Calculated properties

1. trigonal V4Al2CN in P-3m1: r²SCAN modulus of elasticity in shear 138 GPa, Young's modulus 333 GPa
2. monoclinic YMo3O11 in P2_1: r2SCAN+U density 4.24 g/cm³, energy relative to competing phases 131 meV per atom
3. Ni2InSn2Sb in R-3m: GGA-PBEsol modulus of elasticity in shear 33 GPa, Young's modulus 90 GPa
4. monoclinic Ti4TaNbO13 in P2/m: r²SCAN net magnetization 0.00 μB per atom